Calculated properties

r2SCAN with HSE06 band edges predicts that an In_Cd center in CdSiAsP (space group No. 9) has an E(0/+) - E_VBM of 1.79 eV and an E_CBM - E(0/+) of 0.03 eV.

DD-RSH-CAM predicts that a H_i center in cubic pyrochlore Y2Ge2O7 has an E(−/+) - E_VBM of 5.23 eV and an E_CBM - E(−/+) of 1.32 eV.

r2SCAN with HSE06 band edges predicts that N vacancy in ScAl3N4 (space group Cm) (site 2a at 0.3 0 0.29) (remark: further charges may be stable) has an E(−/0) - E_VBM of 4.38 eV, an E_CBM - E(−/0) of 0.64 eV, an E(2−/−) - E_VBM of 4.97 eV and an E_CBM - E(2−/−) of 0.06 eV.

DD-RSH-CAM gives a Vac_Se center in ordered Mg0.5Cd0.5Se (space group No. 115) (remark: further charges may be stable) an E(0/2+) - E_VBM of 1.93 eV and an E_CBM - E(0/2+) of 1.27 eV.

hybrid DFT (HSE06) predicts that an O_i center in K4B10O15(OH)4 (space group No. 15) has an E(−/0) - E_VBM of 2.63 eV, an E_CBM - E(−/0) of 4.38 eV, an E(2−/−) - E_VBM of 3.24 eV and an E_CBM - E(2−/−) of 3.77 eV.

hybrid DFT (HSE06) predicts that a Vac_Cu center in ordered CuInSe1.5S0.5 (space group No. 5) has an E(−/0) - E_VBM of 0.04 eV and an E_CBM - E(−/0) of 0.84 eV.

hybrid DFT (HSE06) gives the Hf_Si–As_Si center in quartz (SiO2) (space group No. 154) (remark: As_Si–Hf_Si(-1) has rearranged away from the named sites; the host may rearrange around As_Si–Hf_Si(-1)) an E(−/+) - E_VBM of 3.91 eV and an E_CBM - E(−/+) of 3.87 eV.

hybrid DFT (HSE06) gives a Sb_Ge center in wurtzite-stannite Cu2CdGeS4 (space group No. 31) an E(0/+) - E_VBM of 0.96 eV, an E_CBM - E(0/+) of 0.72 eV, an E(−/0) - E_VBM of 1.38 eV and an E_CBM - E(−/0) of 0.30 eV.

r2SCAN with HSE06 band edges gives Ge on P's site in Mg3Si6P8 (space group P4332) (site 8c at 0.35 0.35 0.35) an E(0/+) - E_VBM of 0.18 eV, an E_CBM - E(0/+) of 2.51 eV, an E(−/0) - E_VBM of 0.68 eV and an E_CBM - E(−/0) of 2.01 eV.

hybrid DFT (HSE06) gives a S_O center in Si5O(PO4)6 (space group No. 148) (Wyckoff site 18f, x = 0.02, y = 0.82, z = 0.41) an E(0/+) - E_VBM of 0.83 eV and an E_CBM - E(0/+) of 7.01 eV.

r2SCAN with HSE06 band edges gives a Mg_Ca center in Ca4P6O19 (space group No. 2) (Wyckoff position 2i (0.03, 0.18, 0.15)) an E(2−/0) - E_VBM of 4.70 eV and an E_CBM - E(2−/0) of 2.73 eV.

hybrid DFT (HSE06) gives a Vac_P center in Sr2AlGeP (space group No. 11) (remark: further charges may be stable) an E(0/+) - E_VBM of 0.67 eV and an E_CBM - E(0/+) of 0.02 eV.

r2SCAN with HSE06 band edges predicts that a Br_Se center in AgCu2PSe4 (space group No. 121) (remark: further charges may be stable) has an E(−/0) - E_VBM of 0.69 eV and an E_CBM - E(−/0) of 0.56 eV.

hybrid DFT (HSE06) gives the N_O–F_O center in HfSiO4 (space group No. 141) an E(2+/3+) - E_VBM of 0.74 eV, an E_CBM - E(2+/3+) of 6.50 eV, an E(+/2+) - E_VBM of 1.04 eV, an E_CBM - E(+/2+) of 6.20 eV, an E(0/+) - E_VBM of 2.13 eV and an E_CBM - E(0/+) of 5.11 eV.

hybrid DFT (HSE06) gives the Si_Hf–Mg_Hf center in ordered Hf0.5Zr0.5O2 (space group No. 7) (atomically ordered alloy) (remark: the host may rearrange around Mg_Hf–Si_Hf(0)) an E(2−/0) - E_VBM of 1.62 eV and an E_CBM - E(2−/0) of 3.96 eV.

r2SCAN with HSE06 band edges gives a Mg_Al center in ordered Ga0.25Al0.75As (space group No. 215) an E(−/0) - E_VBM of 0.07 eV and an E_CBM - E(−/0) of 1.82 eV.

r2SCAN with HSE06 band edges predicts that Mo on Mg's site in MgMoO4·H2O (space group P-1) has an E(−/0) - E_VBM of 5.25 eV and an E_CBM - E(−/0) of 0.44 eV.

r2SCAN with HSE06 band edges gives a Li_Zn center in ZnBe3Se4 (space group No. 215) (remark: further charges may be stable) an E(−/0) - E_VBM of 0.20 eV and an E_CBM - E(−/0) of 3.35 eV.

hybrid DFT (HSE06) gives a Vac_Sc center in SrSc2F8 (space group No. 12) an E(2−/−) - E_VBM of 1.93 eV, an E_CBM - E(2−/−) of 6.18 eV, an E(3−/2−) - E_VBM of 2.13 eV and an E_CBM - E(3−/2−) of 5.98 eV.

hybrid DFT (HSE06) gives an O_As center in Ca5Sn2As6 (space group No. 55) (Wyckoff site 4h, x = 0.07, y = 0.39, z = 0.5) an E(0/+) - E_VBM of 0.80 eV and an E_CBM - E(0/+) of 0.00 eV.

DD-RSH-CAM predicts that a Vac_O center in Sr3Ga3SbSi2O14 (space group No. 150) (Wyckoff site 6g, x = 0.09, y = 0.22, z = 0.77) (remark: From another starting structure this defect rearranged the whole cell, so a lower form exists, its energies are upper limits, and its levels may be wrong) has an E(0/2+) - E_VBM of 4.15 eV and an E_CBM - E(0/2+) of 3.44 eV.

r2SCAN with HSE06 band edges gives Ga vacancy in HgGa4P4Se (space group R3m) (site 3a at 0 0 0.59) an E(0/2+) - E_VBM of 0.10 eV, an E_CBM - E(0/2+) of 1.53 eV, an E(−/0) - E_VBM of 0.41 eV and an E_CBM - E(−/0) of 1.23 eV.

hybrid DFT (HSE06) predicts that a H_i center in ordered CdSe0.25S0.75 (space group No. 160) has an E(0/+) - E_VBM of 1.69 eV and an E_CBM - E(0/+) of 0.02 eV.

hybrid DFT (HSE06) gives a Vac_Te center in Y4GeTe4 (space group No. 12) (Wyckoff position 4i (0.4, 0, 0.6)) (remark: further charges may be stable) an E(+/2+) - E_VBM of 0.14 eV, an E_CBM - E(+/2+) of 0.03 eV, an E(0/+) - E_VBM of 0.17 eV and an E_CBM - E(0/+) of 0.00 eV.

hybrid DFT (HSE06) predicts that a N_S center in ordered GeSe0.875S0.125 (space group No. 2) (remark: further charges may be stable) has an E(−/0) - E_VBM of 0.18 eV and an E_CBM - E(−/0) of 1.24 eV.

r2SCAN with HSE06 band edges predicts that In on Sn's site in Al2Sn(BO3)2F2 (space group I41/amd) has an E(0/+) - E_VBM of 0.67 eV, an E_CBM - E(0/+) of 4.67 eV, an E(−/0) - E_VBM of 2.42 eV and an E_CBM - E(−/0) of 2.91 eV.

hybrid DFT (HSE06) predicts that a Si_B center in zincblende BN has an E(−/+) - E_VBM of 5.73 eV and an E_CBM - E(−/+) of 0.06 eV.

hybrid DFT (HSE06) predicts that a S_O center in SrSeO3 (space group No. 14) (atomic position 4e: 0.35, -0.06, 0.77) has an E(0/4+) - E_VBM of 0.68 eV and an E_CBM - E(0/4+) of 5.21 eV.

hybrid DFT (HSE06) gives the O_N–O_N center in beta-Si3N4 (remark: the host may rearrange around O_N–O_N(-2); some electrons of O_N–O_N(-3) may be the host's own) an E(3−/2−) - E_VBM of 5.46 eV and an E_CBM - E(3−/2−) of 0.32 eV.

hybrid DFT (HSE06) predicts that a Nb_Mo center in majindeite (Mg2Mo3O8) has an E(0/+) - E_VBM of 0.71 eV, an E_CBM - E(0/+) of 1.20 eV, an E(−/0) - E_VBM of 1.41 eV and an E_CBM - E(−/0) of 0.49 eV.

hybrid DFT (HSE06) gives Se vacancy in α-SnSe (space group Pnma) (remark: further charges may be stable) an E(0/2+) - E_VBM of 0.65 eV and an E_CBM - E(0/2+) of 0.40 eV.

hybrid DFT (HSE06) gives a N_S center in olivine-type Mg2SnS4 (4c position, (x, y, z) = (0.41, 0.25, 0.3)) an E(−/3+) - E_VBM of 0.73 eV and an E_CBM - E(−/3+) of 2.51 eV.